Computed values

the sublimation 1/2 Rh2(C5HF6N2)4(MeCN)2(s) → RhC12F12H5N5(g) (C5HF6N2 has SMILES FC(F)(F)c1cc(C(F)(F)F)[n-]n1) (1 formula unit per primitive cell of the P-1 molecular crystal) was studied in r2SCAN+rVV10//rev-vdW-DF2 (remark: the same calculation in rev-vdW-DF2 missed its lab check on differences between like compounds), where its static sublimation energy (no vibrations) equals 385.1 kJ/mol and its sublimation enthalpy at 298 K (estimated as the static energy minus 2RT) equals 380.1 kJ/mol.